| Crystal | Symmetry | Case | Method | Result |
|---|---|---|---|---|
| CaLaSb2 | R-3m | (10-14) surface | DFT-r2SCAN | surface formation energy 0.49 J/m^2 |
| NaO8ReSrW | No. 82 | - | DFT-r2SCAN | E_form -2.41 eV per atom |
| AuBMn | No. 63 | (150)-oriented surface | DFT-r2SCAN | WF 4.82 eV |
| Ac2O7Zr2 | No. 227 | - | DFT-HSE06 | E_form -3.61 eV per atom |